Simulation summary

monoclinic LaRhGe in C2/m, (001) surface plane, t_film = 10.4 Å by HSE06 → density of states N(E) averaged over approximately E_F ± 0.2 eV 0.401 states/eV per atom
tetragonal YMnFeSi2 in I-4m2, (100) surface plane, t_film = 3.8 Å by r²SCAN+SOC → density of states N(E) averaged over approximately E_F ± 0.2 eV 0.663 states/eV per atom, maximum local spin moment 3.543 Bohr magnetons, highest atom-resolved orbital moment m_L in absolute value 0.029 Bohr magnetons
Pb8Te in I4/mmm, (001) surface, 5.0 Å film by r²SCAN+SOC (remark: doubtful) → density of states N(E) averaged over approximately E_F ± 0.2 eV 0.270 states/eV per atom
tetragonal W4Mo5 in I4/mmm, (110) surface plane, t_film = 13.3 Å by r²SCAN+SOC → density of states N(E) averaged over approximately E_F ± 0.2 eV 0.614 states/eV per atom
YPt2In, film, in (010) orientation,, ≈9-Å-thick layer, indices in the ordered crystal's lattice basis by HISS → density of states N(E) averaged over approximately E_F ± 0.2 eV 0.330 states/eV per atom
tetragonal AuAg2In in I-4m2, (100) surface plane, t_film = 8.3 Å by r²SCAN+rVV10+SOC (remark: doubtful) → density of states N(E) averaged over approximately E_F ± 0.2 eV 0.304 states/eV per atom
tetragonal Ti3RhZn2 in P4mm by HSE12s+SOC → density of states N(E) averaged over approximately E_F ± 0.2 eV 0.436 states/eV per atom
V6Au in R-3, (10-10) surface, 16.1 Å film by r²SCAN+D3(BJ)-ATM+SOC → density of states N(E) averaged over approximately E_F ± 0.2 eV 1.024 states/eV per atom
Pt2Sn5, film, in (10-11) orientation,, film thickness ~8 Å by r²SCAN → density of states N(E) averaged over approximately E_F ± 0.2 eV 0.401 states/eV per atom
trigonal NiCuSb2 in P-3m1, (11-20) surface plane, t_film = 6.1 Å by r²SCAN → density of states N(E) averaged over approximately E_F ± 0.2 eV 0.490 states/eV per atom
tetragonal Y2NiIn in P4/mmm, (110) surface plane, t_film = 7.2 Å by HSE06 → density of states N(E) averaged over approximately E_F ± 0.2 eV 0.677 states/eV per atom
AgIn5, (110) film, about 9 Å thick by LDA (remark: doubtful) → density of states N(E) averaged over approximately E_F ± 0.2 eV 0.450 states/eV per atom
trigonal Sc3RuPt2 in P-3m1, (10-10) surface plane, t_film = 3.9 Å by r²SCAN+SOC → density of states N(E) averaged over approximately E_F ± 0.2 eV 0.632 states/eV per atom
tetragonal BaZnAlSi2 in I-4m2, (100) surface plane, t_film = 6.7 Å by r²SCAN → density of states N(E) averaged over approximately E_F ± 0.2 eV 0.471 states/eV per atom
RhSn2, film, in (101) orientation,, thickness ~11 Å, Ga replacing the outermost Sn atoms by r²SCAN → density of states N(E) averaged over approximately E_F ± 0.2 eV 0.501 states/eV per atom
hexagonal BaPtZn in P63/mmc by PBEsol → density of states N(E) averaged over approximately E_F ± 0.2 eV 0.463 states/eV per atom
Zr4FeAg, film, in (110) orientation,, thickness ~9 Å, Ti replacing the outermost Zr atoms by BEEF-vdW → density of states N(E) averaged over approximately E_F ± 0.2 eV 1.145 states/eV per atom
trigonal Fe5Si in P-3m1 by PBEsol → density of states N(E) averaged over approximately E_F ± 0.2 eV 0.800 states/eV per atom, degree of spin polarisation around E_F -12.68 %, shear modulus (VRH average) 99.36 GPa, Young's modulus (Voigt–Reuss–Hill average) 260.8 GPa, C11 404.0 GPa, C12 152.8 GPa
trigonal Zr3NbAl2C2 in P3m1, (11-20) surface plane, t_film = 6.5 Å by r²SCAN → density of states N(E) averaged over approximately E_F ± 0.2 eV 0.562 states/eV per atom
tetragonal Ba2NiO4 in I4/mmm by OFR2 → density of states N(E) averaged over approximately E_F ± 0.2 eV 1.051 states/eV per atom
triclinic Pt4Cu5Al in P-1 by PBEsol → density of states N(E) averaged over approximately E_F ± 0.2 eV 0.345 states/eV per atom, shear modulus (VRH average) 66.74 GPa, Young's modulus (Voigt–Reuss–Hill average) 181.1 GPa, Poisson's ratio (Hill) 0.357, longitudinal sound velocity v_l (polycrystalline) 4.583 km s⁻¹, transverse sound velocity v_t of the polycrystalline aggregate 2.160 km s⁻¹
MgPtNiAl in F-43m by r²SCAN+rVV10 → density of states N(E) averaged over approximately E_F ± 0.2 eV 0.475 states/eV per atom, avg. Fermi velocity v_F 6.736 10⁵ m/s
Sc6PtCu5 in Cmmm, (010) surface, 13.6 Å film by PBEsol → density of states N(E) averaged over approximately E_F ± 0.2 eV 0.814 states/eV per atom
rhombohedral Au4Zn in R-3m by HSE06 → density of states N(E) averaged over approximately E_F ± 0.2 eV 0.210 states/eV per atom